We ran r2SCAN meta-GGA on Ni5Pt (Cm) and found that its plasma energy is 5.56 eV, its root-mean-square Fermi velocity is 3.49 ×10⁵ m/s, its product of resistivity and mean free path is 7.68 ×10⁻¹⁶ Ω m², its smallest intraband plasma frequency is 4.77 eV, its maximum plasma frequency is 6.22 eV and its resistivity × MFP along the best axis is 5.71 ×10⁻¹⁶ Ω m². We ran r2SCAN meta-GGA on Sc4Pd3Ag (P4/mmm) and found that its plasma energy is 5.49 eV, its root-mean-square Fermi velocity is 5.93 ×10⁵ m/s, its product of resistivity and mean free path is 9.99 ×10⁻¹⁶ Ω m², its smallest intraband plasma frequency is 4.09 eV, its maximum plasma frequency is 6.07 eV and its resistivity × MFP along the best axis is 8.39 ×10⁻¹⁶ Ω m². We ran r2SCAN meta-GGA on Pd6Au2Zn (C2/m) and found that its plasma energy is 4.30 eV, its root-mean-square Fermi velocity is 3.94 ×10⁵ m/s, its product of resistivity and mean free path is 13.5 ×10⁻¹⁶ Ω m², its smallest intraband plasma frequency is 3.82 eV, its maximum plasma frequency is 4.87 eV and its resistivity × MFP along the best axis is 12.1 ×10⁻¹⁶ Ω m². We ran r2SCAN meta-GGA on Cu2CoGa (P4/mmm) and found that its plasma energy is 6.35 eV, its root-mean-square Fermi velocity is 9.00 ×10⁵ m/s, its product of resistivity and mean free path is 11.8 ×10⁻¹⁶ Ω m², its smallest intraband plasma frequency is 5.91 eV, its maximum plasma frequency is 6.55 eV and its resistivity × MFP along the best axis is 11.1 ×10⁻¹⁶ Ω m². We ran r2SCAN meta-GGA on Gd2HgPb3 (Cmmm) and found that its plasma energy is 4.10 eV, its root-mean-square Fermi velocity is 6.05 ×10⁵ m/s, its product of resistivity and mean free path is 19.1 ×10⁻¹⁶ Ω m², its smallest intraband plasma frequency is 3.64 eV, its maximum plasma frequency is 4.42 eV and its resistivity × MFP along the best axis is 15.3 ×10⁻¹⁶ Ω m². When Ca2IrPdAl4 (Amm2) is calculated with r2SCAN meta-GGA, the plasma energy is 4.34 eV, the root-mean-square Fermi velocity is 5.68 ×10⁵ m/s, the product of resistivity and mean free path is 15.8 ×10⁻¹⁶ Ω m², the smallest intraband plasma frequency is 3.16 eV, the maximum plasma frequency is 5.06 eV and the resistivity × MFP along the best axis is 11.9 ×10⁻¹⁶ Ω m². When La3Au3Si2 (Cmcm) is calculated with r2SCAN meta-GGA, the plasma energy is 2.11 eV, the root-mean-square Fermi velocity is 2.98 ×10⁵ m/s, the product of resistivity and mean free path is 34.8 ×10⁻¹⁶ Ω m², the smallest intraband plasma frequency is 1.65 eV, the maximum plasma frequency is 2.55 eV and the resistivity × MFP along the best axis is 25.1 ×10⁻¹⁶ Ω m². We ran r2SCAN meta-GGA on VRh6Ge (P4/mmm) and found that its plasma energy is 4.73 eV, its root-mean-square Fermi velocity is 4.43 ×10⁵ m/s, its product of resistivity and mean free path is 10.2 ×10⁻¹⁶ Ω m², its smallest intraband plasma frequency is 4.71 eV, its maximum plasma frequency is 4.78 eV and its resistivity × MFP along the best axis is 9.78 ×10⁻¹⁶ Ω m². When La2Ni9Sb (Cmmm) is calculated with r2SCAN meta-GGA, the plasma energy is 2.53 eV, the root-mean-square Fermi velocity is 2.37 ×10⁵ m/s, the product of resistivity and mean free path is 20.5 ×10⁻¹⁶ Ω m², the smallest intraband plasma frequency is 2.32 eV, the maximum plasma frequency is 2.77 eV and the resistivity × MFP along the best axis is 17.2 ×10⁻¹⁶ Ω m². When HfRe2 (P6_3/mmc) is calculated with r2SCAN meta-GGA, the plasma energy is 4.21 eV, the root-mean-square Fermi velocity is 4.25 ×10⁵ m/s, the product of resistivity and mean free path is 12.3 ×10⁻¹⁶ Ω m², the smallest intraband plasma frequency is 4.11 eV, the maximum plasma frequency is 4.40 eV and the resistivity × MFP along the best axis is 11.5 ×10⁻¹⁶ Ω m². When Y3SnN (Pm-3m) is calculated with r2SCAN meta-GGA, the plasma energy is 4.17 eV, the root-mean-square Fermi velocity is 5.22 ×10⁵ m/s and the product of resistivity and mean free path is 14.9 ×10⁻¹⁶ Ω m². We ran r2SCAN meta-GGA on Ba2YPdO6 (Fm-3m) and found that its plasma energy is 1.40 eV, its root-mean-square Fermi velocity is 1.46 ×10⁵ m/s, its product of resistivity and mean free path is 38.2 ×10⁻¹⁶ Ω m² and its degree of spin polarization of the current is -100 %. We ran r2SCAN meta-GGA on D023 Pd3Tl and found that its plasma energy is 2.65 eV, its root-mean-square Fermi velocity is 5.10 ×10⁵ m/s, its product of resistivity and mean free path is 39.2 ×10⁻¹⁶ Ω m², its smallest intraband plasma frequency is 2.56 eV, its maximum plasma frequency is 2.69 eV and its resistivity × MFP along the best axis is 37.4 ×10⁻¹⁶ Ω m². When Y2ScAs3 (P-3m1) is calculated with r2SCAN meta-GGA, the plasma energy is 2.06 eV, the root-mean-square Fermi velocity is 6.52 ×10⁵ m/s, the product of resistivity and mean free path is 76.4 ×10⁻¹⁶ Ω m², the smallest intraband plasma frequency is 2.06 eV, the maximum plasma frequency is 2.07 eV and the resistivity × MFP along the best axis is 76.3 ×10⁻¹⁶ Ω m². When Sc6Ni2Al (Immm) is calculated with r2SCAN meta-GGA, the plasma energy is 1.48 eV, the root-mean-square Fermi velocity is 1.43 ×10⁵ m/s, the product of resistivity and mean free path is 36.0 ×10⁻¹⁶ Ω m², the smallest intraband plasma frequency is 1.22 eV, the maximum plasma frequency is 1.84 eV and the resistivity × MFP along the best axis is 25.2 ×10⁻¹⁶ Ω m². We ran r2SCAN+rVV10 on Cs2Y2Bi2S (I4/mmm) and found that its plasma energy is 1.17 eV, its root-mean-square Fermi velocity is 2.57 ×10⁵ m/s, its product of resistivity and mean free path is 109 ×10⁻¹⁶ Ω m², its smallest intraband plasma frequency is 0.65 eV, its maximum plasma frequency is 1.35 eV and its resistivity × MFP along the best axis is 89.6 ×10⁻¹⁶ Ω m².